Calculated properties

Crystal & Space group & Case & Method & Remark & Result \\
\hline
gas-phase reaction Al(CH3CH(CH2)CH3)2(CH2CHCH2) → Al(CH3CH(CH2)CH3)(CH2CHCH2)(CH3) + CH3CHCH2 & - & - & PBE0-D3(BJ) & a bond opens before this saddle, over an unknown barrier & imaginary frequency of the transition state (magnitude) 454 1/cm; breaking C–C bond length in the transition state 2.12 Å; d_TS(Al-C), breaking bond 2.011 Å; d_TS(Al-C), forming bond 2.146 Å \\
ordered Hf0.5Zr0.5O2 & Pc, #7 & gallium dopant on a hafnium site (Ga_Hf), total magnetic moment 2 μB for q = +1 and 1 μB for q = 0, metastable configuration at q = 0 & DD-r²SCAN & the same atoms are lower as another defect; from an extrapolated curve; such values missed their lab check & reorganization energy in charge state +1, from the optimized geometry of charge state 0 1.28 eV; Huang–Rhys S of the final charge state +1 after a vertical transition at the geometry of charge state 0 40 \\
F_i defect in amorphous In-Ga-Zn oxide, cation ratio In:Ga:Zn = 2:1:3 & - & mean over sites, Fermi level at the conduction band minimum, against ½F2 & HSE06 (relaxed in HSE06) & a learned potential made the glass; not checked against measurements & defect formation energy, q = -1 -2.97 eV \\
fluorinated α-Al2O3(1-102), with 8.2 terminal F and 8.2 bridging F per nm² & - & recoil ejection of AlF from the surface, kick along the outward normal to the group AlF as a whole with ligands that it shared with its neighbours, which has 5 Al-O and 2 F-Al bonds to the surface and whose Al lies 3.19 Å below the highest atom, 1.22 nm² cell at 0 K, one trajectory after a recoil of 21.16 eV & r²SCAN molecular dynamics & - & local moment μ(AlF) (within atomic spheres, t = 59.94 fs) 0.00 Bohr magnetons; local moment μ(AlF) (within atomic spheres, t = 72.04 fs) 0.00 Bohr magnetons; local moment μ(AlF) (within atomic spheres, t = 87.09 fs) 0.00 Bohr magnetons; local moment μ(AlF) (within atomic spheres, t = 105.87 fs) 0.00 Bohr magnetons; local moment μ(AlF) (within atomic spheres, t = 122.83 fs) 0.00 Bohr magnetons; local moment μ(AlF) (within atomic spheres, t = 140.15 fs) 0.00 Bohr magnetons \\
Al2O3/In0.5Ga0.5As(110) stack & - & Al atom (bonded to 5 O at 1.78 to 1.95 Å; 5.3 Å into the amorphous Al2O3 from the interface) in a stack & HSE06 ΔSCF & atoms' shifts narrowly missed their lab check; one small model of the interface; the alloy is an ordered stand-in; the frozen core made Al's shifts 12% off in test molecules & E_B − ⟨E_B⟩ for Al 2p (average taken inside the amorphous Al2O3) 0.14 eV \\
a-InGaZnO (In:Ga:Zn = 2:2:1) & - & In atom (bonded to 5 O; 3.40 Å from the defect) at interstitial H (charge -1; as H on metal; nearest metals In at 1.8 Å, Ga at 1.9 Å, Zn at 3.3 Å, In at 3.4 Å and In at 3.4 Å) & LAK on r²SCAN geometries & such values missed their lab check, which had only other elements; a learned potential made the glass; usually not the lowest form at this charge; includes a lasting rearrangement of the glass & nuclear quadrupole interaction constant C_Q(¹¹⁵In) -93 MHz \\
dried a-SiO2 with strained, exposed Si sites and 1.4 free OH/nm² & - & reaction O-H* + SiMe3(NMe2) → O-SiMe3* + HNMe2 (SiMe3(NMe2) = (dimethylamino)trimethylsilane), at a gas pressure of 10 Pa, in a 1.45 nm² simulation cell & transition-state theory on rev-vdW-DF2//r²SCAN+rVV10 & this method missed its lab check on sticking probabilities; one patch of a glass that a learned potential made; the slab has a lower form; with estimated vibrations & lg(r_net / s⁻¹) per site, competing pathways excluded, T = 150 °C -0.8; lg(r_net / s⁻¹) per site, competing pathways excluded, T = 250 °C 1.4; lg(r_net / s⁻¹) per site, competing pathways excluded, T = 350 °C 1.2; lg(r_net / s⁻¹) per site, competing pathways excluded, T = 450 °C 0.9 \\
the gas-phase dissociative ionization e⁻ + As(SiH3)2 → As(SiH3) + SiH3⁺ + 2 e⁻ & - & - & PBE0-D3(BJ)//ωB97X-D3(BJ) & not checked against measurements & 0 K thermochemical limit for the reaction 10.89 eV \\
alpha-bismuth(III) telluride & - & fluorine interstitial defect (F_i) & r²SCAN+rVV10 with HSE06 band edges & a lower state may be missing; this method missed its lab check & maximum stable charge state, q_max 1 e; lowest stable charge state q -1 e \\
ruthenium metal & P63/mmc, #194 & nitrogen interstitial defect (N_i), energetically preferred site, N with 6 neighboring Ru & r2SCAN meta-GGA & - & minimum N-Ru distance 2.01 Å; N offset from the nearest ideal Ru position 1.89 Å \\
gas-phase reaction TaI5 + H2 → TaHI4 + HI & - & - & ωB97M(2)//PBE0-D3(BJ) & not checked against measurements; the saddle lies below the separated products & apparent enthalpy barrier of the single step at 298 K, relative to infinitely separated reactants 95.4 kJ/mol \\
a-InGaZnO (In:Ga:Zn = 3:1:2) & - & In atom (bonded to 5 O at 2.09 to 2.19 Å), non-defective cell, melt-quench realization 3 & r²SCAN with semicore states & such values missed their lab check, which had only other elements; a learned potential made the glass; the sign means little, as η is near 1 & nuclear quadrupole interaction constant C_Q(¹¹⁵In) 256 MHz \\
RuAl & Pm-3m & step along [1-11] on the (110) surface, unreconstructed, one layer high, from the vicinal (5 4 -1) surface with terraces 10.9 Å wide, mean over the Ru atoms with 10 neighbours within 3.09 Å & GGA-PBEsol & - & outward relaxation perpendicular to the vicinal surface relative to the bulk-terminated position -0.03 Å; mean signed deviation of bond lengths from their bulk values -0.5 %; ε_d − E_F (occupied states only) -1.86 eV \\
reaction Al(CH3)3* → Al(CH3)2* + CH3* on Al/Sc-terminated Al3Sc(111) precovered with 8.6 Cl per nm² & - & surface cell area 1.16 nm² & harmonic transition-state theory on RPBE//rev-vdW-DF2 & may be too fast, as any rise to the separated fragments isn't counted & log10 of the reactive sticking coefficient at 300 °C, neglecting site blocking by the layer -26.2 \\
amorphous oxide of Ga and Zn in the atomic ratio 5:1 & - & O atom (bonded to 3 Ga; 3.94 Å from the defect) at interstitial H (charge +1; as a hydroxyl; nearest metals Ga at 2.5 Å, Ga at 2.5 Å, Zn at 2.6 Å, Zn at 2.9 Å and Ga at 3.1 Å) & HSE06 on r²SCAN geometries & such values missed their lab check; a learned potential made the glass & nuclear quadrupole coupling constant C_Q of ¹⁷O 6.27 MHz \\
ruthenium monosilicide & Pm-3m, #221 & Si randomly substituted for Ru, 11.8 defects per 100 lattice sites, i.e. 24% of the Ru sublattice & LDA on PBEsol geometries & the lattice partly rebuilt itself on relaxing; a cell changed shape, which a film might not allow; not fully relaxed & Fermi-level DOS per atom 0.29 states/(eV atom) \\
monoclinic HfO2 & P21/c & P on Hf's site, net spin 0 μB at charge +1 and 1 μB at charge 0, in a metastable form at charge 0 & r2SCAN meta-GGA & one charge is never the lowest (negative U); from an extrapolated curve; such barriers missed their lab check, and real ones can be far lower & classical electron capture barrier at charge +1 from the configuration coordinate diagram 0.15 eV; activation barrier for capture of an electron at charge +1, Marcus model 0.16 eV \\
CaTiO3-based perovskite alloy with 3 Y on the Ca sublattice and 3 Al on the Ti sublattice per 8 formula units & - & one SQS supercell relaxed to zero stress, P1 symmetry, pseudocubic a ≤ b ≤ c & GGA-PBEsol & not checked against measurements & cell length a 3.751 Å; lattice parameter b 3.766 Å; c-axis length 3.778 Å; cell volume per formula unit 53.35 Å³ \\
W_n cluster (n = 2) on a 4H-SiC(0001) slab with all top Si atoms singly H-terminated & - & most stable structure found, including reactions with the surface & GGA-PBEsol & the same calculation in r2SCAN+rVV10 missed its lab check; it reacts with the surface, and a lower structure may well be missing & E_b = [n E_adatom/slab − E_cluster/slab − (n − 1) E_slab]/n 1.58 eV; formation energy per atom with respect to bulk metal 3.66 eV; average energy per atom needed to remove all atoms of the cluster from the surface to vacuum as free atoms 5.49 eV \\
tetragonal (P42/nmc) phase of Hf0.5Zr0.5O2 doped with Sb on 6.25% of cation sites, with 1.56% of the O sites vacant for charge compensation & - & fully relaxed, single Hf15Zr15Sb2O63 SQS & r²SCAN+rVV10 & not checked against measurements; the tetragonal cell is distorted, and is tetragonal only on average & smallest of the three pseudocubic lattice parameters 5.085 Å; median of the three pseudocubic lattice parameters 5.095 Å; longest pseudocubic lattice parameter 5.211 Å \\
a shorted capacitor of wurtzite AlN (0001) between Pt(111) electrodes & - & 12 cation planes thick, fcc Pt strained to fit the film, abrupt single-domain model & HSE06 band edges on the r²SCAN+rVV10 line-up & this method missed its lab check; an electrode reconstructed & conduction-band offset from the electrode Fermi level (P away from the interface) 3.57 eV; φ_Bn at the interface where P points from the film into the electrode 3.51 eV; hole barrier height for polarization directed away from the interface 2.09 eV; depth of the valence-band maximum below the electrode Fermi level (P toward the interface) 2.16 eV \\
θ-tantalum mononitride & - & - & RPBE & not checked against measurements & ballistic-limit conductance per cross-sectional area, current crossing the (0001) plane 0.0278 ×10¹⁵ S/m²; ballistic-limit conductance per cross-sectional area, current crossing the (10-10) plane 0.0405 ×10¹⁵ S/m²; ballistic-limit conductance per cross-sectional area, current crossing the (11-20) plane 0.0406 ×10¹⁵ S/m²; ballistic-limit conductance per cross-sectional area, current crossing the (10-11) plane 0.0360 ×10¹⁵ S/m²; orientation-averaged ballistic conductance per unit area 0.0368 ×10¹⁵ S/m² \\
Hf silicate Hf-O scission by HF2⁻ (HfF3-OSi(OH)3 cluster, aqueous phase) & - & pathway with the entering group first bound to the metal, at 1 M etchant with 3 more explicit waters & ωB97M-V/SMD//B3LYP-D4 & this method missed its lab check; the metal has fewer neighbors than in many solids, so may react far more easily than its film; the metal may hold too few waters; ωB97M-V's barriers on metals are below measured ones; forms with a further bridge, which can be much lower, were left out & overall free-energy barrier ΔG‡ (25 °C, largest climb from the reactants or any earlier minimum) 40.2 kJ/mol; log10 of the reaction rate per bond in 1/s from the Eyring equation at 25 °C with 1 M etchant 5.8 \\
reaction CH2NH2* → CH2NH* + H* on Si-terminated ZrSi2(021) (axes c < a < b) & - & - & RPBE//rev-vdW-DF2 & - & activation energy (E_a) relative to the adsorbed reactant state 1.37 eV \\